Compound & Space group & Case & Method & Remark & Result \\
\hline
amorphous SiO2 with 4.1 OH per nm² & - & band of the bend of OH bonded to Si (mixed with the motion of the slab's own bonds; the 3rd highest in wavenumber of 3 such; one mode per cell) at the reacting site before the step O-H* + SiMe3(NEt2) → O-SiMe2(NEt2)* + CH4, 1.5 nm² cell & GGA-PBEsol & not checked against measurements; one small patch, and a learned potential made the glass; less sure, as it couples to atoms that were held & surface-normal component of the infrared intensity per cell 14 km/mol \\
V_As near the interface of coherently strained Al$_{0.25}$Ga$_{0.75}$As on GaAs(001) & - & 3.5 Å into the GaAs from interface 1, at a site bonded to 4 Ga & HISS & one site in one model; the defect moves or rebonds away from this site; not converged with the cell's size; the same calculation in HSE06 missed its lab check & effective electron correlation energy, U_eff, of the defect in charge state -1 0.34 eV; effective electron correlation energy, U_eff, of the defect in charge state -2 -0.45 eV \\
elementary step Si$_2$H$_6$* → 2 SiH$_3$* on a Mo$_3$Si(110) slab with Si termination and 3.7 PF$_3$/nm² precoverage & - & 1.35 nm² cell & rev-vdW-DF2 & not checked against measurements; the layer rearranges into a higher form than its reference, and a lower one may exist & reaction energy for separately adsorbed reactants and products -0.57 eV \\
ZnInGaO4 & R3m & As on O's site, ordered model, (1 Ga + 3 Zn)-coordinated O site, neutral, 1 unpaired electron, 1e20 defects/cm³, averaged over directions & HSE06 (partly with r2SCAN force constants) + T-matrix and Boltzmann transport & the same calculation in r2SCAN missed its lab check; leaves out scattering by the defect's spin or reorientation; the real, disordered material conducts heat much less well & LTC at 300 K with the defect modelled solely by its mass difference ΔM 22.9 W m-1 K-1; LTC at 300 K with the defect modelled solely by changes in interatomic force constants 14.5 W m-1 K-1 \\
GeO$_2$-covered Ge(001) & - & O atom (bonded to 1 H at 1.00 Å and 2 Ge at 1.85 to 1.93 Å; bonded to the added H; 1.7 Å into the amorphous GeO2 from the interface) at interstitial H (charge +1; 1.7 Å into the amorphous GeO2 from the interface) in a stack & HSE06 ΔSCF & atoms' shifts narrowly missed their lab check; one small model of the interface & O 1s binding energy shift with respect to the same atom without the defect 2.73 eV \\
theta-Al2O3 & C2/m & N on O's site next to a vacancy of O, charge 0, spin 1/2, on the O site with 3 Al at a mean 1.83 Å and the O site with 4 Al at a mean 1.93 Å, about Cs symmetry, nucleus: O with 3 Al at 1.75 to 1.88 Å, 1.75 Å from the atom with the most spin, mean of 2 alike & HSE06 hybrid DFT & this charge is never the stable one & ¹⁷O Fermi contact term -33.1 MHz; ¹⁷O dipolar hyperfine coupling T (A∥ = a$_{iso}$ + 2T) -6.30 MHz; ¹⁷O NQCC 4.03 MHz; electric field gradient asymmetry parameter 0.35; N↑ − N↓ in the atom's Voronoi cell 0.040 electrons; s-projected spin magnetization within the atom's PAW sphere 0.004 electrons \\
HCl* → Cl* + H* step on Si-terminated PtSi(011) (axis convention b < a < c) carrying a preadsorbed platinum density of 7.6 per nm² & - & 1.58 nm² cell & RPBE//rev-vdW-DF2 & the surface itself rearranges; the layer rearranges into a lower form than its reference; the layer has a lower arrangement that the search missed; the saddle has no imaginary mode on a rigid slab & transition-state energy relative to the separately adsorbed products 1.67 eV \\
transition state of the gas-phase protolysis Pt(MeCp)(CH3)3 + HBr → Pt(MeCp)(CH3)2Br + CH4 & - & singlet path, step 2 of 2 & ωB97X-D3(BJ) & - & d(Pt–C) for the bond broken by the reaction 2.60 Å; Pt-C Mayer bond order (bond broken by the reaction) 0.32; d(H–Br) for the bond broken by the reaction 2.50 Å; H-Br Mayer bond order (bond broken by the reaction) 0.10; Pt–Br distance (bond formed in the reaction) 3.40 Å; Mayer bond order for the platinum–bromine bond established in the course of the reaction 0.26 \\
potassium adatom on a single layer of GaSe in vacuum, with no substrate & - & - & rev-vdW-DF2 & depends on the cell's size; its spin or shape changed in this method; not checked against measurements & binding energy of the free neutral atom to the sheet (positive if bound) 1.52 eV \\
Si(100)-(2×1):F with one F per dimer atom & - & etch step (*Si)2CF2 → the surface without it + CF2(g) (CF2 leaving; once the site has reacted with 1 F2; C in place of the reacting Si atom), 1.18 nm² cell & rev-vdW-DF2//r2SCAN+rVV10 & r2SCAN+rVV10 missed its lab check on desorption & reaction energy to separated products 3.24 eV \\
CH3F adsorbed on Si/Ti-terminated Ti5Si3(0001) & - & - & RPBE//rev-vdW-DF2 & the same calculation in rev-vdW-DF2 missed its lab check; the program warned about an electronic state & chemisorption or physisorption energy (negative if bound) -0.13 eV; energy of formation from CH$_4$(g), HF(g) and H$_2$(g) 1.08 eV \\
ordered Hf$_{0.5}$Zr$_{0.5}$O$_2$ & Pc & substitutional Y on the Hf site complexed with substitutional N on the O site (YHf–NO), polar orthorhombic phase, Hf and Zr in alternate (001) planes, charge +3, at a 3-fold site of O, C1 symmetry, atom: the defect's N, with 2 O, 2 Zr and 1 Y as neighbours & r2SCAN meta-GGA & - & maximum eigenvalue of the atom's 3×3 on-site Hessian block (all other atoms frozen) 41.4 eV/Å²; second-largest eigenvalue of the single-atom Hessian (all other atoms frozen) 32.6 eV/Å²; minimum principal value of the onsite force-constant tensor Φ$_{ii}$ (all other atoms clamped) 9.80 eV/Å² \\
the aqueous equilibrium [Ge(H2O)4]²⁺ + C6H4O2²⁻ ⇌ [Ge(C6H4O2)(H2O)] + 3 H2O & - & ligand, in any protonation state: catecholate & ωB97M-V/C-PCM//B3LYP-D4 with no outer waters & the same calculation in ωB97M-V/SMD missed its lab check & log₁₀ K$_{bind}$ (25 °C) 67.7 \\
Ta(110) (clean surface) & - & reacted InMe3 (split into CH3In (on Ta) and 2 × CH3 (on Ta)), coverage 0.81 per nm² & r2SCAN on r2SCAN+rVV10 geometries & other products may be lower & adsorbate-modified work function 4.13 eV \\
ZrB2 & P6/mmm & Si on Zr's site & PBEsol on r2SCAN geometries & not checked against measurements; may not be converged with the cell's size & defect formation energy of dissolved Si, chemical potentials fixed by bulk Si and bulk Zr 5.94 eV \\
zincblende GaP & F$\bar{4}$3m & Ga vacancy complexed with substitutional Te on the P site (VGa–TeP), charge -1, spin 1/2, about Cs symmetry, nucleus: Ga with 4 P at 2.33 to 2.39 Å, 5.88 Å from the atom with the most spin, mean of 2 alike & DD-PBE0 on HSE06 geometries & - & N↑ − N↓ in the atom's Voronoi cell 0.010 electrons \\